Simulation summary

compound	symmetry	theory	remark	energy relative to the composition-weighted average of AuGaTe2 and AuGaSe2 in their I-42d forms [meV/atom]
AuGaTeSe	I212121	optB88-vdW	doubtful: the cell and its end members may not have kept one structure	12.35
Au2Ga2TeSe3	C2	r2SCANh	doubtful: it includes the strain energy of another functional's geometry	-3.844